DFT results

r2SCAN meta-GGA predicts that ordered InGa₀.₅Al₀.₅O₃ [No. 8] (ε_biax = -2.4% in the (100) plane) has a V/N of 11 Å3/atom.
GGA-PBE predicts that ordered Hf₀.₅Zr₀.₅O₂ [No. 12] (ε_biax = +0.5% in the (010) plane) has a V/N of 11 Å3/atom.
PET-OMat-S (machine-learned potential) predicts that MnFe₂ [No. 69] (ε_biax = -0.8% in the (010) plane) has a V/N of 11 Å3/atom.
PBE+U predicts that CaTa₂V₂O₁₁ [No. 166] has a V/N of 15 Å3/atom.